Simulation summary

According to r²SCAN, Fe4V2O9 in P2_1/c has a largest spin moment on one atom of 4.020 μB.
According to GGA-PBEsol, NaLaRu2O6 in P4/mmm (remark: doubtful) has a largest spin moment on one atom of 0.217 μB.
According to PBE+U, EuCaGe in Pnma has a largest spin moment on one atom of 6.760 μB.
According to HSE, Ba2MnCrO6 in P4/mmm (remark: not the ground state) has a largest spin moment on one atom of 2.659 μB.